Computed values

- ordered Sc₀.₅In₀.₅N (space group R3̄m): DFT-PBEsol static k value 43